Simulation summary

AgSbS [Pnma], (100) surface, 18.5 Å film; HSE12s+SOC; ionisation energy 5.11 eV
PdCu2In [P4/mmm]; mTASK; average DOS within approximately ±0.4 eV of the Fermi level 0.321 states/eV per atom